First-principles data

Q: What does r²SCAN give for a neutral Ge vacancy in rhombohedral ordered Ge0.75Si0.25 (space group R-3) (in the silicon-rich limit, using a cell of 64 atoms)?
A: The formation energy is 1.6 eV.

Q: What does r2SCAN+SOC give for a neutral N vacancy in trigonal La3N2S (space group P-3m1) (24-atom supercell)?
A: The electronic density of states near the Fermi level (within about 0.4 eV) is 0.394 states/eV per atom.

Q: What does optB88-vdW give for the (100) facet of tetragonal strontium palladium germanide (SrPd2Ge2) (space group I4/mmm) (6.6 Å thick) (remark: doubtful: it includes the strain energy of another functional's geometry)?
A: The E_surf is 1.0 J/m^2.

Task: estimate the LDA result for tetragonal Hg2ZnSTe2 (space group I-4m2) (remark: doubtful: it includes the strain energy of another functional's geometry).
Answer: formation energy per atom -0.2 eV atom⁻¹

Q: What does LAK give for an In-on-Ge substitution in monoclinic ZrGeO4 (space group C2/c) (1 out of 4)?
A: The net μ_spin per cell is 1 μB and the maximum local spin moment is 0.121 μB.

Task: estimate the vdW-DF2 result for the tetragonal Hf-Cu-Zn compound HfCu4Zn4(100) surface (space group I4/mmm) (8.4 Å thick) (remark: doubtful: it includes the strain energy of another functional's geometry).
Answer: E_surf 0.8 J/m^2

Q: What does HSE06 give for a neutral Si vacancy (site 7 of 8) in monoclinic SnSi8C (space group Cm) (30-atom supercell)?
A: The electronic density of states near the Fermi level (within about 0.4 eV) is 0.261 states/eV per atom.

Q: What does r2SCAN+D3(BJ)-ATM give for Ti substituting for Mo in scheelite-type SrMoO4 (space group I41/a) (1 in 4)?
A: The net μ_spin per cell is 2 μB and the maximum local spin moment is 0.693 μB.

Task: estimate the MS-PBEl result for a neutral C vacancy (next to 4 Nb and 2 Ta) in tetragonal hafnium tantalum niobium carbide (HfTaNbC3) (space group P4mm) (48-site supercell, all Δμ = 0 relative to the elemental phases) (remark: doubtful: it includes the strain energy of another functional's geometry).
Answer: formation energy 0.1 eV

Q: What does r²SCAN give for Se substituting for As (site 2 of 2) in In4P2AsSb (space group Amm2) (1 in 4)?
A: The a-axis lattice constant is 4.354 Å, the b-axis length is 8.677 Å, the c-axis length is 24.53 Å, the average of the 4 shortest interatomic distances from the doping site is 2.757 Å and the lattice volume change on a per-atom basis is 1.262 %.

Task: estimate the PBEsol+D3(BJ) result for an O-on-N substitution (1-fold site) in rhombohedral lithium nitride (LiN3) (space group R-3m) (1 out of 24) (remark: doubtful: the cell's symmetry or starting geometry may have kept it from a lower structure).
Answer: maximum local spin moment 0.191 μB

Task: estimate the r2SCAN+D3(BJ)-ATM result for the (10-10) surface of CdZn2Se3 (space group P31m) (18.4 Å film).
Answer: E_surf 0.4 J/m^2

Q: What does r²SCAN give for the orthorhombic Ga3As2Sb(110) surface (space group Cmc2_1) (4.0 Å thick)?
A: The ionisation energy is 5.6 eV.

Task: estimate the r²SCAN result for a neutral Ge vacancy (next to 2 Ge and 8 Ta) in monoclinic tantalum vanadium germanide (Ta4VGe3) (space group C2/c) (32-atom supercell).
Answer: electronic density of states near the Fermi level (within about 0.4 eV) 0.530 states/eV per atom

Task: estimate the HSE06 result for the trigonal Co-Pd compound CoPd(10-10) surface (space group P-3m1) (4.6 Å thick).
Answer: total magnetic moment per atom 1.2 μB/atom

Task: estimate the HSE06 result for a neutral Sb vacancy in monoclinic Sr2ZnNSb (space group P2_1/m) (30-site supercell, all Δμ = 0 relative to the elemental phases) (remark: doubtful: it includes the strain energy of another functional's geometry).
Answer: formation energy 3.6 eV

Q: What does HSE06 give for a Pb-on-Hf substitution in rhombohedral hafnium tantalum niobium carbide (HfTa2NbC4) (space group R3m) (1 out of 4)?
A: The electronic density of states near the Fermi level (within about 0.4 eV) is 0.263 states/eV per atom.

Task: estimate the PET-OMat-S (machine-learned potential) result for a neutral Ga vacancy (next to 3 As and 1 P) in orthorhombic Ga3Al3PAs5 (space group Pmm2) (24-site supercell, all Δμ = 0 relative to the elemental phases).
Answer: formation energy 3.6 eV

Q: What does GGA-PBEsol give for triclinic magnesium zirconium titanium oxide (Mg4ZrTi3O12) (space group P-1)?
A: The direction-averaged hole mass mh (harmonic mean) is 0.759 m_e, the Voigt–Reuss–Hill shear modulus is 102.7 GPa, the Young's modulus (Voigt–Reuss–Hill average) is 260.5 GPa, the highest zone-center phonon frequency of the computed cell is 771.6 cm⁻¹, the ν_VRH is 0.268 and the vL (polycrystal) is 8.707 km/s.

Task: estimate the r²SCAN result for a Pt-on-Ni substitution in cubic Y-Ni-Sn compound Y12Ni6Sn (space group Im-3) (1 out of 12).
Answer: substitutional energy -1.9 eV

Q: What does r2SCAN+rVV10 give for the rhombohedral Y-Zn-Sn compound Y4Zn3Sn(10-10) surface (space group R-3m) (7.3 Å thick)?
A: The workfunction is 3.4 eV.

Task: estimate the r²SCAN result for tetragonal Ta-V-Mo compound TaVMo (space group P4/nmm).
Answer: volume 16 Å^3/atom

Task: estimate the LDA result for the (001) surface of Ga2Al (space group P4/mmm) (18.4 Å film).
Answer: E_surf 0.6 J/m^2

Task: estimate the MACE-MPA-0 (machine-learned potential) result for the (110) surface of La5Ag3 (space group P4/mmm) (5.3 Å film).
Answer: E_surf 0.7 J/m^2